First-principles data

Ag3 In1 Mg2 (C2/c, no. 15)
functional: r2SCAN
bare Drude plasma energy: 5.82 eV
lowest bare plasma energy over all polarisations: 5.25 eV
energy of the lowest-lying plasmon: 9.21 eV
LSPR quality factor −ε′/ε″ (λ = 633 nm): 1.1
absorptance averaged over the solar spectrum in the opaque limit: 21 %
T_lum (film thickness 10 nm): 20 %

Sc3Ru2In3 (P-62m)
functional: r2SCAN
ε″ (interband, 0.5 eV): 116
ε″ (interband, 0.75 eV): 75
ε″ (interband, 1 eV): 45
ε″ (interband, 1.25 eV): 26
ε″ (interband, 1.5 eV): 21
ε″ (interband, 2 eV): 15

BaPdCuP2 (I-4m2)
functional: r2SCAN
N(EF): 0.27 per eV per atom

Br2 Er1 I1 (C2/m, no. 12)
functional: HSE06
remark: 4f levels left out
theoretical band-gap energy: 4.24 eV

Ga1 Pt1 Rh1 Zr1 (I-4m2, no. 119)
functional: r2SCAN
volume per atom: 15.9 Å3/atom

Br1 O4 Tl1 (Pnma, no. 62)
functional: r2SCAN
density of states effective mass for electrons: 2.4 mₑ
effective density of states in the conduction band at 300 K: 9.4e+19 cm⁻³
energy separation to the next conduction band: 0.00 eV
hole eff. mass: 1.7 mₑ
valence-band density-of-states effective mass: 3.0 mₑ
300 K effective density of valence-band states NV: 1.3e+20 cm⁻³

In1 Mg1 Rh4 Zn2 (P4/mmm, no. 123)
functional: r2SCAN
ħω_p: 6.16 eV
root mean square (RMS) electron velocity on the Fermi surface: 7.26 ×10⁵ m/s
electrical resistivity times electron MFP: 9.78 ×10⁻¹⁶ Ω m²
ωp,min: 6.13 eV
plasma frequency along the direction where it is highest: 6.23 eV
product of resistivity and electron mean free path along the most favourable axis: 9.71 ×10⁻¹⁶ Ω m²

Rh9 Si2 Ti3 Y3 (P-62m, no. 189)
functional: r2SCAN
N(EF): 0.31 per eV per atom

Ca2 O6 Rh1 Sb1 (P2_1/c, no. 14)
functional: r2SCAN
NN Sb–O separation: 1.98 Å
NN Rh–O separation: 2.06 Å
NN Ca–O separation: 2.30 Å

Br8 Cs1 Pb2 Pu1 (P2/m, no. 10)
functional: r2SCAN+rVV10
density of states effective mass for electrons: 8.3 mₑ
effective density of states in the conduction band at 300 K: 6e+20 cm⁻³
energy of the next same-spin conduction band above the lowest conduction band: 0.00 eV
energy separation to the opposite-spin conduction band minimum: 1.05 eV
valence-band density-of-states effective mass: 11 mₑ
300 K effective density of valence-band states NV: 9.4e+20 cm⁻³

Ga6 Sc1 Ti1 (P4/mmm, no. 123)
functional: r2SCAN
abs. cross section per particle volume (small sphere in water, 400–700 nm): 11 μm²/μm³
abs. cross section per particle volume (small sphere in water, 700–1350 nm): 5.0 μm²/μm³

C5H9EuN2O8 (C222_1, no. 20)
functional: r2SCAN+rVV10
spontaneous magnetization: 0.26 T

Hf1 K1 Te3 Tl1 (P2_1/m, no. 11)
functional: r2SCAN+rVV10
Te 5s electron count per atom (filled states): 1.7
tellurium 5s band centre (filled states only, valence band top at zero): -10.94 eV
Te 5p electron count per atom (filled states): 4.6
tellurium 5p band centre (filled states only, valence band top at zero): -2.43 eV

Co1 Si3 Y1 (I4mm, no. 107)
functional: r2SCAN
volume per atom: 15.5 Å3/atom

Au7 Sn1 Sr2 (P-4m2, no. 115)
functional: r2SCAN
PDOS(EF) of strontium 4d orbitals per eV per atom of Sr: 0.25
PDOS(EF) of gold 5d orbitals per eV per atom of Au: 0.070
PDOS(EF) of tin 5s orbitals per eV per atom of Sn: 0.049
PDOS(EF) of tin 5p orbitals per eV per atom of Sn: 0.53

Y2Ni2Au (Cmmm)
functional: r2SCAN
heat of formation: -0.59 eV/atom

Ag1 Au3 Ga2 (C2/c, no. 15)
functional: r2SCAN
average Ag Bader charge: 0.17 e
average Au Bader charge: -0.50 e
average Ga Bader charge: 0.66 e

NaBaAgH4 (P3m1)
functional: r2SCAN with spin–orbit coupling
SOC-corrected r2SCAN band gap: 2.78 eV

Na5P3O10 (C2/c)
functional: r2SCAN
elastic constant C46: 1.6 GPa

Na2NpPuCl8 (P2/m)
functional: r2SCAN+U
spin splitting between the valence band edges: 0.56 eV
E_CBM(opposite spin) − E_CBM: 1.29 eV

F4 Fr1 Zn1 (I4/mcm, no. 140)
functional: r2SCAN
average Fr Bader charge: 0.96 e
average Zn Bader charge: 1.74 e
average F Bader charge: -0.67 e

La6Ge2Te3Se (C2/m)
functional: r2SCAN+rVV10
volume per atom: 31.9 Å3/atom

K2FeGeTe4 (I-42m)
functional: r2SCAN+rVV10
energy above the convex hull: 20 meV atom⁻¹
atomization energy per atom: 3.18 eV/atom
mass per unit volume: 4.71 g/cm³
ΔEf with SOC: -0.573 eV/atom

Al1 Fe1 Ti2 (P4/mmm, no. 123)
functional: r2SCAN
Ti local moment: -0.54 μB
Fe local moment: 1.92 μB